Task: estimate the HSE06 (relaxed in HSE06) result for the N_O defect in a-In-Ga-Zn-O with a cation ratio of In:Ga:Zn = 1:2:1 (O site coordinated by one Ga (1.88 Å), two Zn (2.03, 2.12 Å) and one In (2.32 Å) in the pristine host) (remark: a learned potential made the glass; not checked against measurements, and a related check on crystals missed; one site in one model).
Answer: (1+/0) charge transition level below the CBM 1.19 eV, (0/1-) charge transition level below the CBM 1.67 eV, (1+/1-) charge transition level above the VBM 1.34 eV, (1+/0) charge transition level above the VBM 1.57 eV and (0/1-) charge transition level above the VBM 1.10 eV

Task: estimate the DD-PBE0 result for interstitial O in amorphous InGaZnO4 (cooled at 3 K/ps) (at a site where it rests at charge 0 as a peroxide ion, with O bonded to In at 2.19 Å, In at 2.22 Å, Zn at 2.26 Å, and O bonded to Ga at 2.10 Å, Zn at 2.11 Å) (remark: a learned potential made the glass; not checked against measurements, and a related check on crystals missed; a single hole may be bound too weakly; one site in one model).
Answer: (0/1-) charge transition level below the CBM 1.19 eV, (1-/2-) charge transition level below the CBM 1.79 eV, (0/1-) charge transition level above the VBM 2.48 eV and (1-/2-) charge transition level above the VBM 1.88 eV

Task: estimate the DFT-HSE06 result for interstitial oxygen in amorphous indium zinc oxide (In:Zn = 1:5) (at a site where it rests at charge 0 as a peroxide ion, with O bonded to In at 2.19 Å, Zn at 2.32 Å, and O bonded to Zn at 1.99 Å, Zn at 2.02 Å, In at 2.34 Å) (remark: a learned potential made the glass; not checked against measurements, and a related check on crystals missed; a single hole may be bound too weakly; one site in one model; includes a lasting rearrangement of the glass).
Answer: (0/1-) charge transition level below the CBM 1.01 eV and (0/1-) charge transition level above the VBM 1.03 eV

Q: What does HISS give for a peroxo species hosting self-trapped holes (charge state +2) in amorphous In-Ga-Zn-O (cation composition 2:3:1) (localized within a few Å of an O site at the valence band maximum, originally coordinated by two Zn (1.90, 1.92 Å) and one In (2.07 Å)) (remark: a learned potential made the glass; not checked against measurements, and a related check on crystals missed; one site in one model)?
A: The (2+/0) charge transition level below the CBM is 2.14 eV and the (2+/0) charge transition level above the VBM is 1.34 eV.

Q: What does DD-PBE0 give for the N_O defect in a-In-Ga-Zn-O with a cation ratio of In:Ga:Zn = 2:1:2 (O site, original bond lengths 1.82 Å (Ga) and 2.17, 2.27, 2.31 Å (In)) (remark: a learned potential made the glass; not checked against measurements, and a related check on crystals missed; a single hole may be bound too weakly; one site in one model)?
A: The (1+/0) charge transition level below the CBM is 1.30 eV, the (0/1-) charge transition level below the CBM is 1.68 eV, the (1+/0) charge transition level above the VBM is 1.85 eV and the (0/1-) charge transition level above the VBM is 1.47 eV.

Q: What does HSE06 (relaxed in HSE06) give for oxygen vacancy in amorphous mixed Ga–Zn oxide, metal ratio Ga:Zn = 1:5 (structure 4, 150 atoms per cell) (remark: a learned potential made the glass; not checked against measurements; the RPA puts such levels lower in energy)?
A: The energy of the conduction band minimum relative to the (+2/0) transition level, between each charge state's most favourable site is 0.14 eV.

Q: What does HISS give for O_i in a-In-Ga-Zn-O (In:Ga:Zn = 1:3:6) (at a site where it rests at charge 0 as a peroxide ion, with O bonded to Ga at 2.25 Å, In at 2.27 Å, and O bonded to Ga at 1.92 Å, Zn at 2.03 Å, Zn at 2.27 Å) (remark: a learned potential made the glass; not checked against measurements, and a related check on crystals missed; a single hole may be bound too weakly; one site in one model)?
A: The (0/1-) charge transition level below the CBM is 0.96 eV, the (1-/2-) charge transition level below the CBM is 1.87 eV, the (0/1-) charge transition level above the VBM is 2.57 eV and the (1-/2-) charge transition level above the VBM is 1.66 eV.

Q: What does HISS give for O_i in a-In-Ga-Zn-O (In:Ga:Zn = 3:2:1) (at a site where it rests at charge 0 as a peroxide ion, with O bonded to Ga at 1.93 Å, In at 2.28 Å, and O bonded to In at 2.25 Å) (remark: a learned potential made the glass; not checked against measurements, and a related check on crystals missed; a single hole may be bound too weakly; one site in one model; includes a lasting rearrangement of the glass; a lower form of another sort isn't counted)?
A: The (0/1-) charge transition level below the CBM is 0.27 eV and the (0/1-) charge transition level above the VBM is 3.17 eV.